Calculated properties

| crystal | space group | system | method | result |
|---|---|---|---|---|
| Y$_{2}$CaO$_{4}$ | No. 227 | - | HSE06 (on a learned potential's structures, which DFT didn't relax again where its forces were small, with any size correction from that potential's own relaxations, and in HSE06's lattice) | HSE06 migration barrier of interstitial Cu along the lowest-energy path 0.572 eV |
| L12 TiPt3 | Pm-3m | - | r²SCAN | B$_{0}$ 259 GPa |
| Al$_{7}$CuSr$_{2}$ | No. 115 | point defect Cl$_{i}$ | r²SCAN | Cl–host binding energy for a single guest atom 0.78 eV; effective volume of one added chlorine atom 32.5 Å3; Cl-induced change in net cell magnetic moment (one atom added) 0.00 μ_B |
| orthorhombic GeS | No. 62 | point defect Br$_{S}$ | the study of a defect in HSE06 (with r2SCAN+rVV10's lattice and size correction) | defect acceptor ionization energy E$_{A}$ − E$_{V}$ calculated with HSE06 1.43 eV; HSE06 energy separation between the deepest defect level and the nearest band edge 0.26 eV; bromine donor binding energy below the conduction band edge with the HSE06 hybrid functional 0.26 eV |